Computed values

PBEsol+D3(BJ) run on Ge4Sn3Si3C6 in Cm (remark: doubtful: it includes the strain energy of another functional's geometry) finished: energy of mixing from Ge2Si3C3 and Ge2Sn3C3 in the Pm structure = 31.42 meV/atom